First-principles data

At the GGA-PBEsol level, AlB2-type UB$_{2}$ shows a ΔH$_{f}$ of -0.59 eV/atom. In experiments on it, the formation enthalpy is -164.5 kJ/mol (298 K).